| Compound | System | Functional | Remark | Result |
|---|---|---|---|---|
| one CO molecule on free-standing monolayer h-BN with a triangular nine-atom hole (six B and three N) whose 9 rim atoms each carry one H | in its well within the opening | r2SCAN+rVV10 | - | calculated gap between the filled and empty levels at Γ (in a periodic sheet of 96 atoms) 3.33 eV |
| one Ne atom on free-standing monolayer 1H-MoS2 with one Mo vacancy | physisorbed configuration | HSE06-D3(BJ) on r2SCAN+rVV10 geometries | - | calculated gap between the filled and empty levels at Γ (in a periodic sheet of 80 atoms) 0.90 eV |
| one H2 molecule on free-standing monolayer 1H-MoS2 with one Mo vacancy | physisorbed configuration | HSE06-D3(BJ) on r2SCAN+rVV10 geometries | the molecule can also react with the sheet | calculated gap between the filled and empty levels at Γ (in a periodic sheet of 80 atoms) 0.90 eV |
| one Xe atom on free-standing monolayer h-BN with a six-atom hole (one ring) whose 6 rim atoms each carry one H | physisorbed configuration | HSE06-D3(BJ) on r2SCAN+rVV10 geometries | - | calculated gap between the filled and empty levels at Γ (in a periodic sheet of 72 atoms) 5.68 eV |
| single H₂O molecule on pristine free-standing 2D SiO₂ (hexagonal bilayer) | in its well within the opening | HSE06-D3(BJ) on r2SCAN+rVV10 geometries | - | calculated gap between the filled and empty levels at Γ (in a periodic sheet of 84 atoms) 7.35 eV |
| one Kr atom on free-standing monolayer h-BN with a ten-atom hole (two fused rings) whose 8 rim atoms each carry one H | the relaxed defect's two sides differ, and one is called the upper, in its physisorption well on the way out below | HSE06-D3(BJ) on r2SCAN+rVV10 geometries | - | calculated gap between the filled and empty levels at Γ (in a periodic sheet of 94 atoms) 5.63 eV |
| one Ar atom on free-standing monolayer h-BN with a divacancy | at the saddle point for passage through the sheet | HSE06-D3(BJ) on r2SCAN+rVV10 geometries | bonds of the sheet break open | calculated gap between the filled and empty levels at Γ (in a periodic sheet of 70 atoms) 3.58 eV |
| atomic carbon (one atom) on freestanding 1L 1H-WS₂ with one vacancy in the top S sublayer | where it lands from below | r2SCAN+rVV10 | bonds of the sheet break open | calculated gap between the filled and empty levels at Γ (in a periodic sheet of 80 atoms) 1.40 eV |
| one H2 molecule on free-standing monolayer 1H-WS2 with one S vacancy in the upper face | dissociated and chemisorbed | r2SCAN+rVV10 | one such state, which may not be the lowest | calculated gap between the filled and empty levels at Γ (in a periodic sheet of 80 atoms) 1.37 eV |
| one H2O molecule on free-standing pristine monolayer InSe | physisorbed configuration | HSE06-D3(BJ) on r2SCAN+rVV10 geometries | - | calculated gap between the filled and empty levels at Γ (in a periodic sheet of 64 atoms) 2.50 eV |